Relaxed structures from a DFT study of gaseous SbMe2(tBu); name: (tert-butyl)dimethylantimony

They can include metastable forms and fragments. An ion may have rearranged or come apart. Learned potentials proposed many of the starting structures.

The neutral form of SbMe2(tBu) (6 C, 15 H and 1 Sb atoms, singlet), relaxed in ωB97X-D3(BJ):
22
pbc="F F F"
Sb 0.729 -1.133 0.845
C 0.679 0.326 2.412
H 1.478 0.102 3.134
H 0.834 1.34 2.018
H -0.283 0.285 2.943
C 2.496 -0.351 -0.078
H 2.496 0.748 -0.065
H 3.382 -0.713 0.465
H 2.567 -0.7 -1.119
C -0.391 1.268 -0.769
C -0.72 -0.195 -0.475
C -0.722 -1.007 -1.774
C -2.084 -0.303 0.214
H -1.163 1.707 -1.427
H -0.36 1.876 0.149
H 0.578 1.376 -1.282
H -1.474 -0.608 -2.48
H 0.257 -0.968 -2.281
H -0.965 -2.067 -1.592
H -2.113 0.275 1.152
H -2.339 -1.35 0.452
H -2.882 0.092 -0.442

The cation of SbMe2(tBu) (6 C, 15 H and 1 Sb atoms, charge +1, doublet), relaxed in ωB97X-D3(BJ):
22
pbc="F F F"
Sb 0.768 -0.799 0.779
C 0.724 0.342 2.547
H 1.53 0.004 3.213
H 0.889 1.397 2.278
H -0.245 0.226 3.048
C 2.637 -0.386 -0.095
H 2.759 0.707 -0.141
H 3.431 -0.817 0.53
H 2.683 -0.817 -1.103
C -0.481 1.308 -0.817
C -0.82 -0.163 -0.549
C -0.747 -1.013 -1.815
C -2.143 -0.326 0.194
H -1.256 1.72 -1.487
H -0.49 1.919 0.099
H 0.487 1.432 -1.328
H -1.509 -0.653 -2.526
H 0.23 -0.933 -2.316
H -0.957 -2.074 -1.612
H -2.172 0.255 1.129
H -2.361 -1.38 0.423
H -2.958 0.049 -0.448

The neutral form of SbMe(tBu) (5 C, 12 H and 1 Sb atoms, doublet), relaxed in ωB97X-D3(BJ):
18
pbc="F F F"
Sb -0.602 0.953 1.627
C 0.79 -0.405 2.536
H 1.822 -0.142 2.26
H 0.592 -1.439 2.217
H 0.696 -0.35 3.63
C -1.106 1.217 -1.323
C -0.312 0.267 -0.419
C 1.175 0.313 -0.783
C -0.849 -1.161 -0.561
H -0.741 2.255 -1.242
H -2.179 1.218 -1.07
H -1.013 0.912 -2.381
H 1.594 1.326 -0.664
H 1.319 0.015 -1.839
H 1.769 -0.376 -0.162
H -0.308 -1.869 0.088
H -1.92 -1.221 -0.309
H -0.73 -1.513 -1.603

The cation of SbMe(tBu) (5 C, 12 H and 1 Sb atoms, charge +1, singlet), relaxed in ωB97X-D3(BJ):
18
pbc="F F F"
Sb -1.044 -1.07 -1.057
C -0.435 -2.547 0.32
H -1.05 -2.433 1.228
H -0.587 -3.549 -0.103
H 0.62 -2.417 0.601
C -0.683 1.916 -0.714
C -0.134 0.611 -0.138
C 0.012 0.64 1.377
C 1.139 0.133 -0.877
H 0.015 2.741 -0.495
H -0.815 1.872 -1.808
H -1.654 2.17 -0.263
H 0.722 1.435 1.663
H 0.39 -0.307 1.788
H -0.949 0.87 1.859
H 1.599 0.932 -1.478
H 0.982 -0.662 -1.698
H 1.871 -0.336 -0.206

The anion of SbMe(tBu) (5 C, 12 H and 1 Sb atoms, charge -1, singlet), relaxed in ωB97X-D3(BJ):
18
pbc="F F F"
Sb -0.566 1.037 1.658
C 0.746 -0.477 2.554
H 1.786 -0.399 2.196
H 0.385 -1.503 2.379
H 0.752 -0.305 3.644
C -1.12 1.209 -1.322
C -0.292 0.296 -0.415
C 1.178 0.365 -0.835
C -0.79 -1.144 -0.558
H -0.782 2.257 -1.246
H -2.188 1.182 -1.044
H -1.039 0.902 -2.387
H 1.559 1.398 -0.77
H 1.316 0.007 -1.88
H 1.812 -0.261 -0.185
H -0.237 -1.829 0.106
H -1.857 -1.221 -0.293
H -0.662 -1.514 -1.6
